At the PBE level, the (110) surface plane of ordered Ta0.5Nb0.5Tc (space group Fm-3m) (9.0 Å thick film) shows a specific surface energy of 2.8 J/m².